Simulation summary

At the DFT-r2SCAN level, Mg3Pt4Al7 (space group C2/m) shows an E_f of -0.7 eV/atom. According to DFT-r2SCAN, In3ZnCo2Sc3 (space group P-6) has an E_f of -0.4 eV/atom. At the DFT-r2SCAN level, Pt5Rh4Cr4 (space group I4/m) shows an E_f of -0.3 eV/atom. At the DFT-r2SCAN level, Sn4IrNi3Sr2 (space group P-4m2) shows an E_f of -0.4 eV/atom. According to DFT-r2SCAN, Au7MgCa2 (space group P-4m2) has an E_f of -0.6 eV/atom. According to DFT-r2SCAN, CoSr2H5 (space group I4mm) has an E_f of -0.5 eV/atom. At the r2SCAN+U level, ilmenite-type manganese metastannate (space group R-3) shows an E_f of -2.0 eV/atom. At the r2SCAN+rVV10 level, Ag5Te2Se2 (space group C2/m) shows an E_f of 0.0 eV/atom. At the DFT-r2SCAN level, Ru5Mg2P3 (space group Cmc21) shows an E_f of -0.5 eV/atom. According to r2SCAN+rVV10, K5NaCl6 (space group C2/m) has an E_f of -2.3 eV/atom. At the DFT-r2SCAN level, SmCN2Cl (space group P21/m) shows an E_f of -1.4 eV/atom. At the r2SCAN+rVV10 level, Tl3Cr2PuSe6 (space group C2/m) shows an E_f of -0.9 eV/atom. At the DFT-r2SCAN level, Zn4Rh5Mo (space group P4/mmm) shows an E_f of -0.4 eV/atom. According to r2SCAN+rVV10, AuYBaSeS2 (space group Cmcm) has an E_f of -1.8 eV/atom. According to r2SCAN+rVV10, Ca6SbAs2I3 (space group C2/m) has an E_f of -1.6 eV/atom. At the DFT-r2SCAN level, InZnAuY (space group F-43m) shows an E_f of -0.6 eV/atom. At the DFT-r2SCAN level, TiZr2MnS6 (space group R3) shows an E_f of -1.6 eV/atom. At the r2SCAN+rVV10 level, InPb2RbCl8 (space group P2/m) shows an E_f of -1.5 eV/atom. According to DFT-r2SCAN, AlFe4Hf3 (space group P4/mmm) has an E_f of -0.1 eV/atom. According to r2SCAN+rVV10, CaSr2P4 (space group Fdd2) has an E_f of -1.1 eV/atom. At the DFT-r2SCAN level, Al3Fe4Nb (space group P4/mmm) shows an E_f of -0.2 eV/atom. According to DFT-r2SCAN, GaCuRhMg (space group Pmmm) has an E_f of -0.4 eV/atom. According to r2SCAN+rVV10, CH9Cl2N5 (space group P21/c) has an E_f of -0.3 eV/atom. At the DFT-r2SCAN level, Ga3Co4Hf2 (space group C2/m) shows an E_f of -0.4 eV/atom.